Q: What does r2SCAN+rVV10 with HSE06 band edges give for Al_Sn in Cs2CdSn3Se8 (space group P2_12_12_1, orthorhombic) (4a (0.23, 0.43, 0.98), allowed μi giving the lowest defect ΔHf) (remark: further charges may be stable)?
A: The formation energy in the +1 charge state with the Fermi level at the valence band maximum is 0.94 eV, the formation energy in the 0 charge state with the Fermi level at the valence band maximum is 0.76 eV and the formation energy in the -1 charge state with the Fermi level at the valence band maximum is 1.51 eV.

Task: estimate the HSE06 result for a (11-20)-oriented cinnabar-type mercuric telluride surface (terminated by Te over 2 Hg (out of 3 Hg) and Te, from the bulk band edges).
Answer: electron affinity χ 4.40 eV
Measurements on HgTe (F-43m) find an electron affinity of 5.5 eV.